{"formula": "ordered Ge₀.₇₅Si₀.₂₅", "sg": "Pmma", "case": "biaxially strained by +3% in the (010) plane", "xc": "rVV10", "remark": "without LO-TO splitting", "top optical phonon [cm⁻¹]": 357}
{"formula": "K₃SH", "sg": "Pm-3m", "xc": "PBEsol", "remark": "without LO-TO splitting", "top optical phonon [cm⁻¹]": 832}
{"formula": "lanthanum copper nitride (La₃CuN)", "sg": "P4/mmm", "xc": "PET-OMat-S (machine-learned potential)", "remark": "without LO-TO splitting", "top optical phonon [cm⁻¹]": 336}
{"formula": "In6NP2As3", "sg": "P3m1", "xc": "r2SCAN", "remark": "without LO-TO splitting", "top optical phonon [cm⁻¹]": 501}